When YNi₄Ge₂ (P4₂/mnm, No. 136) is calculated with DFT-r2SCAN, the bulk modulus K is 155 GPa. When Sr₂CaWO₆ (P2₁/c, No. 14) is calculated with DFT-r2SCAN, the bulk modulus K is 128 GPa. We ran DFT-r2SCAN on Lu₃Co₂Cd (P4/mmm, No. 123) and found that its bulk modulus K is 78 GPa. We ran DFT-r2SCAN on Hg₈Cd₇TcTe₈S₈ (P1, No. 1) and found that its bulk modulus K is 47 GPa. When Ba24Ge7O36(CO4) (I-4m2) is calculated with DFT-r2SCAN, the bulk modulus K is 79 GPa. We ran r2SCAN+U on CaFe₂O(AsO₄)₂ (Pnma, No. 62) and found that its bulk modulus K is 77 GPa. When KAuI₃ (P2₁/c, No. 14) is calculated with r2SCAN+rVV10, the bulk modulus K is 14 GPa. We ran r2SCAN+rVV10 on Hf₃ZrO (Cm, No. 8) and found that its bulk modulus K is 142 GPa. We ran DFT-r2SCAN on Ti8O9 (C2/m) and found that its bulk modulus K is 201 GPa. When CoCd₄In₇Sn₄As₁₆ (I4̄, No. 82) is calculated with r2SCAN+rVV10, the bulk modulus K is 59 GPa. When MnGaSn (P4/nmm, No. 129) is calculated with DFT-r2SCAN, the bulk modulus K is 66 GPa. When Ta3VO8 (Cm) is calculated with DFT-r2SCAN, the bulk modulus K is 155 GPa.